DFT (LDA) gives a neutral O interstitial in Sc2S3 in C2/c (30-atom cell, Sc-rich) (remark: doubtful: it includes the strain energy of another functional's geometry) an E_form of -1.67 eV. DFT-PBEsol gives a neutral Sb_P center (site 1 of 2) in In6P2As3Sb in C2 (36-atom cell, from the pure elements) an E_form of 0.39 eV. hybrid DFT (HSE06) gives a neutral Va_Ag center in VAg3Se4 in P-43m (32-atom cell, from the pure elements) (remark: doubtful: it includes the strain energy of another functional's geometry) an E_form of 0.92 eV. hybrid DFT (HSE06) predicts that a neutral Vac_C center (site 2 of 2) in Si7C3 in I-4m2 (50-atom cell, C-rich) (remark: doubtful: it includes the strain energy of another functional's geometry) has an E_form of 3.97 eV. MACE-MPA-0 (machine-learned potential) gives a neutral Vac_Al center in AlAg3 in P4/mmm (32-atom cell, Al-rich) an E_form of 0.39 eV. r2SCAN+rVV10 gives a neutral Cu_Ti center (next to 4 Cu and 8 Ti) in CuTi3 in P4/mmm (32-atom cell, Cu-rich) an E_form of 0.43 eV. BEEF-vdW gives a neutral Ag-on-Ni antisite (site 3 of 3) in La2Ni4AgP3 in P-4m2 (30-atom cell, from the pure elements) (remark: doubtful: it includes the strain energy of another functional's geometry) an E_form of 1.75 eV. SG4 predicts that a neutral Vac_Sn center (site 1 of 5) in Si7Ge2Sn5 in P1 (42-atom cell, from the pure elements) (remark: doubtful: it includes the strain energy of another functional's geometry) has an E_form of 1.61 eV.